AuCu₇Pt [Imm2] by EAM (force field) → bulk modulus K 101 GPa
Na2TaNbO6 [R3] by MACE-MPA-0 (machine-learned potential) → bulk modulus K 111 GPa
HfW₄Zr [F4̄3m] by HSE → bulk modulus K 234 GPa
Sr4NiS6 [R-3c] by PET-OMat-S (machine-learned potential) → bulk modulus K 44 GPa
AgCu₂Pt [I4/mmm] by EAM (force field) (remark: doubtful: it relaxed to a cell whose proportions differ from the given one's by over 8%) → bulk modulus K 142 GPa
Ca₄PoTe₃ [Pm3̄m] by r²SCAN → bulk modulus K 39 GPa
KO₆RbU₂ [Fm3̄m] by GGA-PBEsol → bulk modulus K 142 GPa
Al₄Cr₃Mn₄Mo₄W [P4̄3m] by SevenNet-0 (machine-learned potential) → bulk modulus K 184 GPa
Ge₃Mg₄N₈Sn [P1] by PET-OMAD-S (machine-learned potential) → bulk modulus K 143 GPa
Co2Ni7 [P-31m] by MACE-MPA-0 (machine-learned potential) → bulk modulus K 214 GPa
CrCoNi2 [P4/mmm] by GGA-PBEsol (remark: doubtful) → bulk modulus K 229 GPa
TaNbCr2Mo8 [C2/m] by PET-OMat-S (machine-learned potential) → bulk modulus K 232 GPa
Cd₂MgY₂Zn₂ [C2/m] by r²SCAN → bulk modulus K 64 GPa
Cu₃Mg₃Y [P6₃/m] by PET-MAD-S 1.6 (machine-learned potential) → bulk modulus K 51 GPa
Hg₃Se₄Te₂Zn₃ [Cm] by Stillinger-Weber (force field) → bulk modulus K 59 GPa
Al₄SSe₄Te [Pmm2] by PET-OMat-S+D3(BJ) (machine-learned potential) → bulk modulus K 27 GPa
Zr2NbSi2 [P4/mbm] by GGA-PBEsol → bulk modulus K 162 GPa
CaIrSn [P4/nmm] by GGA-PBEsol → bulk modulus K 72 GPa
tristrontium dibismuthide [R3̄] by PET-OMat-S (machine-learned potential) → bulk modulus K 25 GPa
AgBrCl₅Cs₂Cu [Fmm2] by SevenNet-l3i5 (machine-learned potential) → bulk modulus K 14 GPa
CaCoF4 [I41/a] by MACE-MPA-0 (machine-learned potential) (remark: doubtful: the cell is unstable against strain in DFT) → bulk modulus K 73 GPa
AlC₄Cs₂GaO₁₂ [P1̄] by MACE-MPA-0 (machine-learned potential) → bulk modulus K 53 GPa
InPdTiZr [P4mm] by GGA-PBEsol → bulk modulus K 123 GPa
Ru₄ScZr₅ [P4/mmm] by PET-OMat-S (machine-learned potential) → bulk modulus K 119 GPa